* orthorhombic Sr3In4Pb (No. 63): DFT-r2SCAN zz component of the Pb electric-field-gradient tensor in its principal axis system -42.5 ×10²¹ V/m², Pb quadrupolar asymmetry parameter η_Q 0.49